With r²SCAN+rVV10, we obtain for the (0001) surface of Sb2Se (space group P-3m1) (ending in Sb over Sb and Se) a work function of 4.57 eV.